DFT results

Q: What does r2SCAN+rVV10 give for I adsorbed on clean Nb(110), coverage 6.5 nm⁻² (periodic surface cell, 0.92 nm² in area)?
A: The number of broken back bonds in the cell is 0.